According to GGA-PBEsol, the neutral scandium vacancy in half-Heusler PdScSb (24-site supercell, all Δμ = 0 relative to the elemental phases) (remark: doubtful) has a formation energy E_f of 3.75 eV.
At the GGA-PBE level, arsenic on the sulfur site in wurtzite cadmium sulfide (-0.8% equibiaxial strain parallel to (0001), As doping level 5.56%) shows a cell parameter a of 4.167 Å, a c lattice constant of 6.937 Å, an average of the 4 shortest interatomic distances from the doping site of 2.621 Å and a per-atom volume change ΔV/V_0 of 0.788 %.